First-principles data

ScCu2N2Cl (space group P-6m2), Sr_Sc defect, on 1 of 4 sublattice sites by vdW-DF-cx -> density of states within about 0.4 eV of the Fermi level 0.784 states/eV per atom
AgAl4 (space group P-6m2) by DFT (r2SCAN) -> density of states within about 0.4 eV of the Fermi level 0.337 states/eV per atom
TiTa2NbO8 (space group Imm2) by DFT (r2SCAN) -> density of states within about 0.4 eV of the Fermi level 0.374 states/eV per atom, spin polarisation near the Fermi level 35.41 %
Ru2Cl3Br3 (space group Amm2), neutral Ru-on-Cl antisite (site 1 of 2), 32-atom cell by DFT (LDA) -> density of states within about 0.4 eV of the Fermi level 0.720 states/eV per atom
Mn (space group Fm-3m), Co_Mn defect, on 1 of 27 sublattice sites by DFT (r2SCAN) (remark: doubtful) -> density of states within about 0.4 eV of the Fermi level 1.355 states/eV per atom
Si7C (space group P-43m) by GFN1-xTB (tight binding) -> density of states within about 0.4 eV of the Fermi level 0.299 states/eV per atom, highest zone-centre vibration of the computed cell 466.2 cm⁻¹, energy of mixing from C and Si in the Fd-3m structure 172.4 meV/atom
ZnSiSb2 (space group R3m), neutral Si_Sb defect (next to 1 Si and 3 Zn), periodic cell with 28 atoms by DFT (r2SCAN) -> density of states within about 0.4 eV of the Fermi level 0.209 states/eV per atom
ZrTa2C3 (space group Immm), neutral Vac_C defect (site 2 of 2), periodic cell with 30 atoms by DFT (r2SCAN) -> density of states within about 0.4 eV of the Fermi level 0.281 states/eV per atom
PtSeTe (space group P3m1) by DFT (PBE) -> density of states within about 0.4 eV of the Fermi level 0.309 states/eV per atom
barringerite (Fe2P), Ni_Fe defect (15-fold site), doped with 16.7% nickel by DFT (PBE) -> density of states within about 0.4 eV of the Fermi level 0.764 states/eV per atom, spin polarisation near the Fermi level -43.68 %, net spin moment of the cell 6.881 μB, largest spin moment on one atom 2.048 μB
IrPt2NiAl4 (space group Pmm2), Cd substituting for Al (next to 6 Al, 2 Ir and 6 Pt), 12.5% Cd by DFT (PBE) -> density of states within about 0.4 eV of the Fermi level 0.358 states/eV per atom
A15 Ti3Ir by DFT (PBE) -> density of states within about 0.4 eV of the Fermi level 1.332 states/eV per atom
CaF2-type CoSi2, Bi_Si defect, on 1 of 16 sublattice sites by r2SCAN+SOC -> density of states within about 0.4 eV of the Fermi level 0.301 states/eV per atom
CaCu2Si2 (space group I4/mmm), Ge_Si defect, doped with 25% germanium by DFT (PBEsol) -> density of states within about 0.4 eV of the Fermi level 0.321 states/eV per atom
YNb2V4Sn6 (space group C222) by DFT (r2SCAN) -> density of states within about 0.4 eV of the Fermi level 0.534 states/eV per atom, energy of mixing from YNb6Sn6 and YV6Sn6 in the P6/mmm structure 16.47 meV/atom
CrTaS4 (space group P-6m2), Sn_Cr defect, on 1 of 4 sublattice sites by rev-vdW-DF2 -> density of states within about 0.4 eV of the Fermi level 0.586 states/eV per atom, spin polarisation near the Fermi level 1.73 %, net spin moment of the cell 3.946 μB, largest spin moment on one atom 1.458 μB
In4PNAs2 (space group Pm) by DFT (r2SCAN) -> density of states within about 0.4 eV of the Fermi level 0.115 states/eV per atom
Sr3Hg2 (space group P4/mbm) by DFT (r2SCAN) -> density of states within about 0.4 eV of the Fermi level 0.824 states/eV per atom
TaW3S6Te2 (space group P3m1), As substituting for Te (next to 3 Ta), 1 in 6 by PBE+D3(BJ) -> density of states within about 0.4 eV of the Fermi level 0.244 states/eV per atom
TaWMo (space group P3m1) by BLYP -> density of states within about 0.4 eV of the Fermi level 0.504 states/eV per atom
GaAlPSb (space group R3m), (0001) biaxial strain ε∥ = -2.25%, ordered-cell indexing by DFT (r2SCAN) -> density of states within about 0.4 eV of the Fermi level 0.032 states/eV per atom
Ir4In5Ga3 (space group P-43m), Ge_Ga defect, on 1 of 6 sublattice sites by DFT (r2SCAN) -> density of states within about 0.4 eV of the Fermi level 0.439 states/eV per atom
Ga4NAs3 (space group Cm), Ge_As defect (site 2 of 3), doped with 16.7% germanium by DFT (PBEsol) -> density of states within about 0.4 eV of the Fermi level 0.153 states/eV per atom
Fe5Co2PtNi2 (space group P4mm) by DFT (PBEsol) -> density of states within about 0.4 eV of the Fermi level 0.939 states/eV per atom, spin polarisation near the Fermi level -49.21 %, largest spin moment on one atom 2.734 μB
FeCo5 (space group P-6m2), Mn_Fe defect, doped with 11.1% manganese by DFT (PBEsol) (remark: doubtful) -> density of states within about 0.4 eV of the Fermi level 1.178 states/eV per atom, spin polarisation near the Fermi level -26.14 %, net spin moment of the cell 83.69 μB, largest spin moment on one atom 2.313 μB
Hf4ZrTi2IrSi8 (space group Pm) by AM05 -> density of states within about 0.4 eV of the Fermi level 0.441 states/eV per atom
HfNbCN (space group R3m) by DFT (r2SCAN) -> density of states within about 0.4 eV of the Fermi level 0.298 states/eV per atom
TaWSe4 (space group P-6m2), P_Se defect (next to 3 W), 1-in-16 doping, with +0.5% equibiaxial strain parallel to (0001) by DFT (PBE) (remark: doubtful) -> density of states within about 0.4 eV of the Fermi level 0.447 states/eV per atom
hcp Zn (space group P63/mmc) by DFT (PBEsol) -> density of states within about 0.4 eV of the Fermi level 0.213 states/eV per atom
Hf3Zr2Sn (space group Pmm2), Na substituting for Zr (site 3 of 3), 1 in 8 by r2SCAN+SOC -> density of states within about 0.4 eV of the Fermi level 0.848 states/eV per atom
fcc Fe by SCAN -> density of states within about 0.4 eV of the Fermi level 0.860 states/eV per atom, spin polarisation near the Fermi level -68.54 %, largest spin moment on one atom 2.628 μB; vs lab value: ordered moment 0.7 μB (γ, for Fe, neutron diffraction)
RuRhAgAl (space group F-43m), neutral Ru vacancy, 32-atom cell by DFT (r2SCAN) -> density of states within about 0.4 eV of the Fermi level 0.950 states/eV per atom